Formula & Space group & Case & Method & Remark & Result \\
\hline
IrRh3P4S4 & #146 & - & DFT (LDA) & doubtful: it includes the strain energy of another functional's geometry & energy relative to the composition-weighted average of IrPS and RhPS in their P213 forms -0.377 meV per atom \\
Mg6SSe5 & #12 & - & DFT-PBEsol & - & V/N 19.8 Å³/atom \\
SrMgCu2Hg2 & #164 & - & DFT-PBEsol & - & density of electronic states g(E) within roughly 0.2 eV on either side of the Fermi level 0.411 states/eV per atom; GH 22.53 GPa; VRH Young's modulus 59.98 GPa; second-order elastic constant C11 113.2 GPa; second-order elastic constant C12 67.26 GPa; second-order elastic constant C13 32.23 GPa \\
TaNbPdNi & #99 & - & DFT-PBEsol & - & heat of formation -0.27 eV/atom \\
Ti3SeS5 & #146 & - & r2SCAN+D3(BJ) & without LO-TO splitting & highest phonon wavenumber at q = 0 (without LO–TO splitting) 373 cm^-1 \\
SrCa2S3 & #164 & - & OFR2 & - & electron effective mass 0.42 m_e \\
TaMoSi2P2 & #99 & - & DFT-PBEsol & - & ρλ perpendicular to the c-axis 16.93 10⁻¹⁶ Ω m²; c-axis resistivity scaling figure of merit (ρ0λ) 20.78 10⁻¹⁶ Ω m²; Hill-averaged Poisson ratio 0.245; longitudinal wave velocity of the polycrystalline aggregate 6.846 km/s; polycrystalline shear wave velocity 3.980 km/s; Debye temperature from elastic constants 540.6 K \\
ordered SnSi1.5Ge0.5C2 & #156 & +1% [11-20] uniaxial strain, lateral dimensions fixed & PET-MAD-S 1.6 (machine-learned potential) & without LO-TO splitting & highest phonon wavenumber at q = 0 (without LO–TO splitting) 856 cm^-1 \\
LaCu2B2C & #139 & at the lattice parameters of LaIr2B2C & DFT-HSE06 & - & density of electronic states g(E) within roughly 0.2 eV on either side of the Fermi level 0.341 states/eV per atom \\
Cd5SnS5Te & #156 & - & TM & - & heat of formation -0.48 eV/atom \\
Ag2ZnGa & #119 & - & optB88-vdW & - & heat of formation 0.00 eV/atom \\
Mg2Zn4S2TeSe3 & #5 & - & SevenNet-l3i5+D3(BJ) (machine-learned potential) & - & V/N 23.5 Å³/atom \\
Janus SnSSe & P3m1 & +2% uniaxial strain along [11-20] & DFT (LDA) & - & V/N 23.1 Å³/atom \\
ordered Hg0.25Mg0.75Se0.75Te0.25 & #156 & - & mTASK & - & electron effective mass 0.23 m_e \\
Y2Co2Ga & #71 & - & DFT-r2SCAN & without LO-TO splitting & highest phonon wavenumber at q = 0 (without LO–TO splitting) 200 cm^-1 \\
ordered In0.5Ga0.5S0.75Se0.25 & #8 & +2% isotropic strain within the (100) plane & optB88-vdW & - & calculated VBM–CBM gap 0.52 eV \\